Calculated properties

InNi3 (I4/mmm)
functional: DFT (r2SCAN)
shortest Ni–In bond length: 2.58 Å
nearest-neighbour Ni–Ni distance: 2.58 Å

MgAg6Ga (P4/mmm)
functional: DFT (r2SCAN)
nearest-neighbour Ag–Ag distance: 2.88 Å
shortest Ag–Ga bond length: 2.88 Å
shortest Mg–Ag bond length: 2.90 Å